Calculated properties

With DFT-PBE, we obtain for a neutral Si vacancy (next to 4 Si) in GeSi3 (P2/m) (32-atom cell) a mean outward relaxation of the nearest neighbours around the defect of -0.166 angstrom and a maximum host-atom displacement Δr_max of 0.393 angstrom.
With r²SCAN0, we obtain for a Si_Sn^{0} center in SnSi2C3 (No. 156) (54-atom cell) a calculated largest energy gap near the Fermi level of 2.526 eV and a calculated gap between the highest occupied and lowest unoccupied levels of 2.526 eV.